According to r2SCAN meta-GGA, B substituting for Si at the coincidence interface of Si-terminated NiSi2(111) with Ti-terminated TiN(111) (interfacial solute density of one atom per 0.88 nm², 7:12 surface cells in coincidence at 10.9°, TiN side strained by -2.8% and -2.8%) (remark: this method missed its lab check; an idealized interface, with no sites tried inside the TiN; the conductor would break within itself first) has a free-surface minus interface segregation energy per solute atom (Rice-Wang, negative = embrittling), with the solute on the TiN fracture surface of 0.85 eV and a change in work of separation per unit area, solute on the TiN fracture surface of 0.15 J/m2. According to r2SCAN meta-GGA, Rh (fcc) sigma-9 (221)[1-10] symmetric tilt boundary containing Mn (one segregated atom for every 0.87 nm² of boundary) (remark: only its sign was checked against measurements; the host has moments that may be an artifact) has a Rice-Wang strengthening energy per solute atom (positive = strengthening, negative = embrittling), solute in its most stable site on either fracture surface of -0.32 eV and a change in the Griffith work of interfacial separation due to the solute (most stable site on either fracture surface) of -0.06 J/m2. According to RPBE, F in fcc Cu at the Σ = 11 symmetric tilt boundary, GB plane (113), rotation axis [1-10] (one segregated atom for every 0.85 nm² of boundary) (remark: only its sign in r2SCAN was checked against measurements) has a change in ideal work of separation per segregant atom, Rice-Wang thermodynamic model, segregant remaining at its as-fractured site (negative if embrittling) of -1.56 eV. According to RPBE, S at the coincidence interface of Ir(111) with Ta-terminated WC-type TaN(0001) (one solute atom per 1.02 nm², matched at 16:13 surface cells, rotated by 13.9°, TaN strained by 2.7% and 2.7%) (remark: the same calculation in r2SCAN missed its lab check; an idealized interface, with no sites tried inside the TaN; the conductor would break within itself first) has a free-surface minus interface segregation energy per solute atom (Rice-Wang, negative = embrittling), with the solute on the TaN fracture surface of -5.40 eV. At the RPBE level, Ni segregant at the coincidence interface between Rh(111) and β-Si3N4(0001) (interfacial solute density of one atom per 1.56 nm², 25:3 surface cells in coincidence at 30°, Si3N4 side strained by 2% and 2%) (remark: the same calculation in r2SCAN missed its lab check; an idealized interface, with no sites tried inside the Si3N4) shows a Rice-Wang change in cleavage work per impurity atom (negative when embrittling), impurity left on the Rh side of the cleaved interface of 0.20 eV. According to RPBE, chlorine at the coincidence-lattice interface between the (110) face of Mo and the (0001) face of Ti (1.05 nm² of interface per solute atom, supercell with 15:14 surface cells, rotation angle 0.4°, in-plane strains in Ti of 1.4% and -0.6%) (remark: the same calculation in r2SCAN missed its lab check; an idealized interface, with no sites tried inside the Ti; the partner has distorted; a lower, rearranged form isn't counted; the host has moments that may be an artifact) has a Rice-Wang change in cleavage work per impurity atom (negative when embrittling), impurity left on the Ti side of the cleaved interface of -5.07 eV. According to r2SCAN meta-GGA, P substituting for Ni at the Σ3 (111)[1-10] symmetric tilt grain boundary in CsCl-type NiAl (one solute atom per 0.57 nm²) (remark: not checked against measurements) has a Rice-Wang strengthening energy per solute atom (positive = strengthening, negative = embrittling), solute in its most stable site on either fracture surface of -2.25 eV, a change in the Griffith work of interfacial separation due to the solute (most stable site on either fracture surface) of -0.63 J/m2 and a surface binding energy of the solute with respect to a substitutional site in bulk NiAl, most stable site on either fracture surface, negative for binding of -3.73 eV. According to DFT (PBEsol), N impurity at the bcc-Mo Σ11(332)[1-10] STGB (one segregated atom for every 0.93 nm² of boundary) (remark: only its sign in r2SCAN was checked against measurements) has a Rice-Wang strengthening energy per solute atom (positive = strengthening, negative = embrittling), solute in its most stable site on either fracture surface of -0.08 eV. According to DFT (PBEsol), C at the Σ5 (310)/[001] symmetric tilt GB in body-centred cubic W (one segregated atom for every 0.79 nm² of boundary) (remark: only its sign in r2SCAN was checked against measurements) has a Rice-Wang strengthening energy per solute atom (positive = strengthening, negative = embrittling), solute in its most stable site on either fracture surface of -0.35 eV. According to RPBE, B at the coincidence boundary between Mo (110) and 3C-SiC (111) terminated by Si (interfacial solute density of one atom per 0.84 nm², 6:5 surface cells in coincidence at 19.5°, SiC side strained by 2.3% and 0.2%) (remark: the same calculation in r2SCAN missed its lab check; an idealized interface, with no sites tried inside the SiC) has a Rice-Wang change in cleavage work per impurity atom (negative when embrittling), impurity left on the Mo side of the cleaved interface of -0.49 eV. According to RPBE, Mn substituting for Al at the metastable form of the coincidence interface of RuAl(110) with O-terminated α-quartz SiO2(0001) (interfacial solute density of one atom per 1.26 nm², 10:6 surface cells in coincidence at 0°, SiO2 side strained by 1.1% and -1%) (remark: the same calculation in r2SCAN missed its lab check; an idealized interface, with no sites tried inside the SiO2; the partner has distorted; the clean interface may be only metastable; the host has moments that may be an artifact; the interface was relaxed in a higher electronic state; the conductor would break within itself first; the fracture surfaces are metastable; the bare oxygen-rich face may have a lower form) has a free-surface minus interface segregation energy per solute atom (Rice-Wang, negative = embrittling), with the solute on the RuAl fracture surface of -0.21 eV. According to DFT (PBEsol), S substituting for Al at the coincidence interface of Al3Sc(111) with Ti(0001) (one solute atom per 0.87 nm², matched at 1:4 surface cells, rotated by 0°, Ti strained by -1.6% and -1.6%) (remark: the same calculation in r2SCAN missed its lab check; an idealized interface, with no sites tried inside the Ti; the conductor would break within itself first) has a free-surface minus interface segregation energy per solute atom (Rice-Wang, negative = embrittling), with the solute on the Al3Sc fracture surface of -0.34 eV.